DFT results

formula; space group; case; functional; result
B₆Ba₃F₂O₁₁; P2₁; electrons; HSE06 with spin–orbit coupling; "thermoelectric power at 900 K and a carrier density of 1e+18 cm⁻³ -582 μV K⁻¹; thermoelectric power at 900 K and a carrier density of 1e+19 cm⁻³ -385 μV K⁻¹; thermoelectric power at 900 K and a carrier density of 1e+20 cm⁻³ -197 μV K⁻¹; thermoelectric power at 900 K and a carrier density of 1e+21 cm⁻³ -59 μV K⁻¹"
BiGa2O2(AsO4); C2/c; holes; HSE06 with spin–orbit coupling; "thermoelectric power at 900 K and a carrier density of 1e+18 cm⁻³ 810 μV K⁻¹; thermoelectric power at 900 K and a carrier density of 1e+19 cm⁻³ 612 μV K⁻¹; thermoelectric power at 900 K and a carrier density of 1e+20 cm⁻³ 414 μV K⁻¹; thermoelectric power at 900 K and a carrier density of 1e+21 cm⁻³ 217 μV K⁻¹"
lithium platinate (Li₂PtO₃); C2/m; electrons; HSE06 with spin–orbit coupling; "thermoelectric power at 900 K and a carrier density of 1e+18 cm⁻³ -771 μV K⁻¹; thermoelectric power at 900 K and a carrier density of 1e+19 cm⁻³ -572 μV K⁻¹; thermoelectric power at 900 K and a carrier density of 1e+20 cm⁻³ -376 μV K⁻¹; thermoelectric power at 900 K and a carrier density of 1e+21 cm⁻³ -194 μV K⁻¹"
CaHPO4·2H2O; Cc; electrons; r²SCAN with spin–orbit coupling; "thermoelectric power at 900 K and a carrier density of 1e+18 cm⁻³ -549 μV K⁻¹; thermoelectric power at 900 K and a carrier density of 1e+19 cm⁻³ -352 μV K⁻¹; thermoelectric power at 900 K and a carrier density of 1e+20 cm⁻³ -168 μV K⁻¹"
AuPS₄; P1̄; electrons; HSE06 with spin–orbit coupling; "thermoelectric power at 900 K and a carrier density of 1e+18 cm⁻³ -690 μV K⁻¹; thermoelectric power at 900 K and a carrier density of 1e+19 cm⁻³ -492 μV K⁻¹; thermoelectric power at 900 K and a carrier density of 1e+20 cm⁻³ -298 μV K⁻¹; thermoelectric power at 900 K and a carrier density of 1e+21 cm⁻³ -125 μV K⁻¹"
BiGaO3; R3c; electrons; r²SCAN with spin–orbit coupling; "thermoelectric power at 900 K and a carrier density of 1e+18 cm⁻³ -690 μV K⁻¹; thermoelectric power at 900 K and a carrier density of 1e+19 cm⁻³ -492 μV K⁻¹; thermoelectric power at 900 K and a carrier density of 1e+20 cm⁻³ -296 μV K⁻¹; thermoelectric power at 900 K and a carrier density of 1e+21 cm⁻³ -120 μV K⁻¹"
InSiS3; C2/m; electrons; HSE06 with spin–orbit coupling; "thermoelectric power at 900 K and a carrier density of 1e+18 cm⁻³ -704 μV K⁻¹; thermoelectric power at 900 K and a carrier density of 1e+19 cm⁻³ -506 μV K⁻¹; thermoelectric power at 900 K and a carrier density of 1e+20 cm⁻³ -314 μV K⁻¹; thermoelectric power at 900 K and a carrier density of 1e+21 cm⁻³ -154 μV K⁻¹"
YZn3N3; P63/mmc; electrons; HSE06 with spin–orbit coupling; "thermoelectric power at 900 K and a carrier density of 1e+18 cm⁻³ -433 μV K⁻¹; thermoelectric power at 900 K and a carrier density of 1e+19 cm⁻³ -242 μV K⁻¹; thermoelectric power at 900 K and a carrier density of 1e+20 cm⁻³ -89 μV K⁻¹"